First-principles data

NNiY [P4$_2$/mmc] was studied in GGA-PBEsol, where its mean linear thermal expansion at 300 K in the full quasi-harmonic approximation by PBEsol equals 7.6 10⁻⁶/K and its share of the other modes' expansion at 300 K that stiffening modes cancel, by PBEsol equals 3 %.